Q: What does DFT-r2SCAN give for K2RuTe3O12 (R-3m)?
A: The mean Bader charge (K) is 0.92 e, the mean Bader charge (Ru) is 2.00 e, the mean Bader charge (Te) is 3.45 e and the mean Bader charge (O) is -1.18 e.

Q: What does DFT-r2SCAN give for Ir<sub>5</sub>RhTi<sub>2</sub> (No. 38)?
A: The mean Bader charge (Ti) is 1.62 e, the mean Bader charge (Rh) is -0.32 e and the mean Bader charge (Ir) is -0.58 e.

Task: estimate the DFT-r2SCAN result for Ca<sub>3</sub>MgZn<sub>3</sub> (No. 12).
Answer: mean Bader charge (Ca) 1.31 e, mean Bader charge (Mg) 1.07 e and mean Bader charge (Zn) -1.67 e

Q: What does DFT-r2SCAN give for Ca3Ga2Si4 (C2/m)?
A: The mean Bader charge (Ca) is 1.36 e, the mean Bader charge (Ga) is -0.49 e and the mean Bader charge (Si) is -0.77 e.

Q: What does DFT-r2SCAN give for CaIn<sub>2</sub>LaMg<sub>2</sub> (No. 164)?
A: The mean Bader charge (Ca) is 1.33 e, the mean Bader charge (La) is 1.17 e, the mean Bader charge (Mg) is 1.18 e and the mean Bader charge (In) is -2.43 e.

Q: What does DFT-r2SCAN give for Ba<sub>2</sub>O<sub>6</sub>PaTl (No. 12)?
A: The mean Bader charge (Tl) is 1.61 e, the mean Bader charge (Ba) is 1.60 e, the mean Bader charge (Pa) is 2.87 e and the mean Bader charge (O) is -1.28 e.

Q: What does DFT-r2SCAN give for HoAg2In (Fm-3m)?
A: The mean Bader charge (Ho) is 1.56 e, the mean Bader charge (Ag) is -0.74 e and the mean Bader charge (In) is -0.08 e.

Q: What does DFT-r2SCAN give for Ga<sub>4</sub>LaZn (No. 63)?
A: The mean Bader charge (La) is 1.38 e, the mean Bader charge (Zn) is -0.18 e and the mean Bader charge (Ga) is -0.30 e.